vdW-DF-cx gives NiOsAl4B4 (P4/m) (remark: doubtful: it includes the strain energy of another functional's geometry) a ΔH_mix relative to NiAl2B2 (P4/mbm) and OsAl2B2 (P4/mbm) of -3.784 meV/atom.